First-principles data

Task: estimate the DFT (r2SCAN) result for fcc Ag symmetric tilt Σ5 (310)/[001] GB with Te solute (most stable site, one solute atom per 1.07 nm²).
Answer: nearest Ag neighbour distance from the Te solute 3.00 Å, QTAIM charge of the Te solute -0.23 e and Te solute Voronoi volume 22.8 Å3